Simulation summary

Q: What does DFT-r2SCAN give for ScIr2Al (No. 225)?
A: The bulk modulus is 213 GPa.

Task: estimate the r2SCAN shifted to the HSE06 gap result for Cs2Th(NO3)6 (No. 14).
Answer: RI at 589 nm (vibration direction 47° from a) 1.65, principal refractive index at 589 nm (axis inclined 17° to c) 1.65 and refractive index along the b axis at 589 nm 1.70
When Cs2Th(NO3)6 (phase not stated) is measured, the refractive index is 1.613 (at 589 nm, greatest principal value).

Task: estimate the DFT-r2SCAN result for TiPtAu (No. 129).
Answer: ρλ figure of merit along the worst transport axis 24.3 ×10⁻¹⁶ Ω m²

Task: estimate the DFT-r2SCAN result for CaLaPdGe2 (No. 12).
Answer: magnitude of e²qQ/h at the La site 25.3 MHz, highest-frequency La NQR line 5.10 MHz, EFG tensor eigenvalue V_zz for Pd 15.6 ×10²¹ V/m², EFG asymmetry (Pd) 0.16, magnitude of e²qQ/h at the Pd site 249 MHz and highest-frequency Pd NQR line 74.2 MHz

Q: What does DFT-r2SCAN give for LaMg2Ag2Sn2 (R-3m)?
A: The 5s-projected electron count per Sn site in the occupied bands is 1.5, the occupied Sn 5s band center relative to the Fermi level is -7.63 eV, the 5p-projected electron count per Sn site in the occupied bands is 3.5 and the occupied Sn 5p band center relative to the Fermi level is -2.46 eV.

Q: What does r2SCAN shifted to the HSE06 gap with spin–orbit coupling give for Sr2ZnBi2 (No. 57)?
A: The theoretical absorption onset energy minus bandgap is 0.02 eV, the optical absorption edge at 10 μm⁻¹ (direct transitions only) is 1.32 eV, the 589 nm absorption coefficient due to k-conserving transitions is 44 per μm and the ideal solar cell efficiency for a 0.5 μm thick absorber with direct absorption only is 3.1 %.

Task: estimate the DFT-r2SCAN result for Li2V2O3(PO4)2 (No. 18).
Answer: minimum phosphorus–oxygen bond distance d_min 1.48 angstrom, minimum vanadium–oxygen bond distance d_min 1.58 angstrom and minimum lithium–oxygen bond distance d_min 1.82 angstrom

Task: estimate the DFT-r2SCAN result for SrPd8P2 (No. 12).
Answer: C44 64.2 GPa, C55 57.7 GPa, C66 47.3 GPa, C15 4.7 GPa, C25 -3.1 GPa and C35 24.3 GPa

Q: What does DFT-r2SCAN give for Ag6ZnSb (No. 123)?
A: The 5p-projected electron count per Sb site in the occupied bands is 3.9 and the occupied Sb 5p band center relative to the Fermi level is -3.58 eV.

Q: What does DFT-r2SCAN give for Pd5Cu2Ga (Pbam)?
A: The ρλ figure of merit along the worst transport axis is 21.8 ×10⁻¹⁶ Ω m².

Task: estimate the DFT-r2SCAN result for Sc2Hf2Ir3 (R-3m).
Answer: mean atomic volume 19.0 Å³ per atom

Task: estimate the DFT-r2SCAN result for LaMgPtAu (No. 160).
Answer: wavelength at the reflectance minimum 470 nm and reflectance at the dip 32 %